Simulation summary

| Compound | Symmetry | System | Theory | Remark | Result |
|---|---|---|---|---|---|
| (112̄0) Sm₃MnAlS₇ surface | #173 | terminated by half a layer of S over S (out of SmS₂), Sm, SmS (out of SmS₂), half a layer of S and Sm | r2SCAN meta-GGA | 4f moments left out | site-projected magnetic moment of the outermost Mn atoms 4.00 μB |
| UPd2Ga | Pnma | (110) surface, ending in PdGa over UPd | r2SCAN meta-GGA | - | site-projected magnetic moment of the outermost U atoms 2.65 μB |
| (100) RbGd₂CuSe₄ surface | #63 | terminated by RbGd₂CuSe₄ over RbGd₂CuSe₄ | r²SCAN+rVV10 | - | site-projected magnetic moment of the outermost Gd atoms 6.98 μB |
| (100) TlEuMo₂O₈ surface | #126 | terminated by 2 O over 2 O and TlEuMo₂ | r2SCAN meta-GGA | - | site-projected magnetic moment of the outermost Eu atoms 6.00 μB |
| Mn4Al11 | P-1 | (001) surface, ending in Mn over 2 Al | r2SCAN meta-GGA | - | site-projected magnetic moment of the outermost Mn atoms 3.34 μB |
| MnPd5S | P4/mmm | (100) surface, ending in half a plane of MnPd2 over Pd3S | r2SCAN meta-GGA | - | site-projected magnetic moment of the outermost Mn atoms 4.31 μB |
| (100) Mn₃Co₂₀B₆ surface | #225 | terminated by half a layer of Mn over B | r2SCAN meta-GGA | - | site-projected magnetic moment of the outermost Mn atoms 3.87 μB; site-projected magnetic moment of the outermost Co atoms 1.93 μB |
| (101̄1) YbNi₃ surface | #166 | terminated by half a layer of Yb over Ni | r2SCAN meta-GGA | - | site-projected magnetic moment of the outermost Yb atoms 0.26 μB; site-projected magnetic moment of the outermost Ni atoms 0.53 μB |
| (110) chalcopyrite copper iron disulfide surface | - | terminated by CuFeS₂ over CuFeS₂ | r2SCAN meta-GGA | - | site-projected magnetic moment of the outermost Fe atoms 3.34 μB |
| neptunium tetraboride (NpB₄) | #127 | (100) face, terminated by NpB over B | r2SCAN meta-GGA | - | site-projected magnetic moment of the outermost Np atoms 3.49 μB |
| (311̄) Sr₂ZnRuO₆ surface | #12 | terminated by O over O | r2SCAN meta-GGA | - | site-projected magnetic moment of the outermost Ru atoms 0.69 μB |
| (010) La₂ZnIrO₆ surface | #14 | terminated by half a layer of O over half a layer of O, La, O, ZnIr, O, La, 2 O, 2 O and La | r2SCAN meta-GGA | - | site-projected magnetic moment of the outermost Ir atoms 0.68 μB |
| (001) V₃Mn₂Ru surface | #123 | terminated by half a layer of Ru over V | r2SCAN meta-GGA | - | site-projected magnetic moment of the outermost Ru atoms 0.91 μB; site-projected magnetic moment of the outermost V atoms 1.57 μB; site-projected magnetic moment of the outermost Mn atoms 2.95 μB |
| (101) CoPO₃F·3H₂O surface | #2 | terminated by 2 H (out of OH₂) over O, FH, O (out of OH₂) and OH | r²SCAN+U+rVV10 | - | site-projected magnetic moment of the outermost Co atoms 2.62 μB |
| (0001) TiNb₄S₈ surface | #194 | terminated by half a layer of Ti over 4 S | r2SCAN meta-GGA | - | site-projected magnetic moment of the outermost Ti atoms 1.33 μB |
| (111) MgVO₃ surface | #63 | terminated by O over O and MgV | r²SCAN+U | - | site-projected magnetic moment of the outermost V atoms 0.67 μB |
| GdZnIn | P63/mmc | (0001) surface, ending in half a plane of Gd over ZnIn | r2SCAN meta-GGA | - | site-projected magnetic moment of the outermost Gd atoms 7.37 μB |
| alpha-VO(TeO₃) | #14 | (001) face, terminated by O over OTe | r²SCAN+U | - | site-projected magnetic moment of the outermost V atoms 0.70 μB |
| (211) GdNi₄P₂ surface | #136 | terminated by Ni over NiP | r2SCAN meta-GGA | - | site-projected magnetic moment of the outermost Gd atoms 7.03 μB |
| (011̄2) PdGeF₆ surface | #148 | terminated by F over 2 F | r2SCAN meta-GGA | - | site-projected magnetic moment of the outermost Pd atoms 1.42 μB |
| (110) semi-Heusler copper manganese antimonide surface | - | terminated by MnCuSb over MnCuSb | r2SCAN meta-GGA | - | site-projected magnetic moment of the outermost Mn atoms 4.27 μB |
| (111) austenitic Ni₂FeGa surface | - | terminated by half a layer of Ga over Ni | r2SCAN meta-GGA | - | site-projected magnetic moment of the outermost Ni atoms 0.54 μB; site-projected magnetic moment of the outermost Fe atoms 3.11 μB |
| (331) Cs₂TaCl₆ surface | #225 | terminated by 2 Cl over CsCl | r²SCAN+rVV10 | - | site-projected magnetic moment of the outermost Ta atoms 0.53 μB |
| (112̄0) Na₆CoS₄ surface | #186 | terminated by Na (out of NaS) over S (out of NaS), Na, Na₂CoS₂, Na, NaS, NaS and Na | r2SCAN meta-GGA | - | site-projected magnetic moment of the outermost Co atoms 2.37 μB |